CCSD(T) with measured sublimation enthalpies gives the reaction MoCp(CO)2(NO)(g) + 4 O2(g) → Mo(s) + 4 CO2(g) + 3 CO(g) + 5/2 H2(g) + 1/2 N2(g) a reaction enthalpy at 298 K of -17.46 eV. ωB97M-V with measured sublimation enthalpies and rev-vdW-DF2's formation energy of the solid predicts that the reaction 4 TiF4(g) + 6 SiH2I2(g) → TiSi2(s) + 3 TiI4(g) + 4 SiF4(g) + 6 H2(g) (remark: this method missed its lab check) has a reaction enthalpy at 298 K of -5.55 eV. CCSD(T) with measured sublimation enthalpies gives the reaction WOCl4(g) + 3/2 chd(g) → W(s) + 4/3 C6H6(g) + CO(g) + 4 HCl(g) (chd: 1,3-cyclohexadiene) a reaction enthalpy at 298 K of 1.45 eV. ωB97M-V with measured sublimation enthalpies and rev-vdW-DF2's formation energy of the solid predicts that the reaction ScCl3(g) + 7 SiHCl3(g) → ScSi(s) + 6 SiCl4(g) + 7/2 H2(g) (remark: this method missed its lab check) has a reaction enthalpy at 298 K of 0.04 eV.